Simulation summary

Compound  Symmetry  Method  Magnetic moment per atom [μB/atom]
LiAgGeO2  Cm  r2SCAN  0.00